First-principles data

S5SeZn6 (space group P3m1) by PET-MAD-S 1.6 (machine-learned potential) → formation energy from the elements -0.99 eV per atom
Pb3C2Ge (space group I-4m2) by PBE → formation energy from the elements 1.14 eV per atom